Compound, Case, Method, Remark, Result
H-terminated 2×1 surface of 3C-SiC(001), "reaction H* + H* → H2(g) (recombinative desorption) at the two atoms of one dimer (Si-H and Si-H), 1.52 nm² surface cell", r2SCAN+rVV10, other bonds change too, ΔE_ZPE of activation -0.12 eV; difference in zero-point energy between the separated products and the reactant state (products minus reactant) -0.21 eV
Si0.5Ge0.5(100)-(2×1) with its dimer atoms each bearing one Cl, "etch step Cl2(g) → Cl (held as an anion, near the surface but with no covalent bond to it) + Cl (on the site's own Ge and its neighbour Si), with the surface's Ge-Si (the named bond) parted (the first reaction of Cl2 near the Ge-Si dimer bond of (*Si)2(*SiCl)GeCl), near the site: one Si atom starts bonded to Cl at 2.04, Ge at 2.38, Ge at 2.39, Ge at 2.46 Å, 1.22 nm² cell", r2SCAN+rVV10, one random arrangement of the alloy, "zero-point correction to the activation barrier from the adsorbed state -0.01 eV; zero-point contribution to the energy of the transition state above the separated reactants 0.00 eV; zero-point correction to the adsorption energy before reaction 0.01 eV; zero-point energy correction to the reaction energy, from separated reactants to product 0.03 eV"